First-principles data

BLYP run on BaPbTi₂O₆ [I4mm, #107], F dopant on an O site (F_{O}) (next to 2 Ti), 1 in every 24 substituted (remark: doubtful: it includes the strain energy of another functional's geometry) finished: ΔE_sub = 0.0 eV
r2SCAN run on L10 NiFe(110) slab, thickness t = 3.5 Å finished: work function Φ = 4.6 eV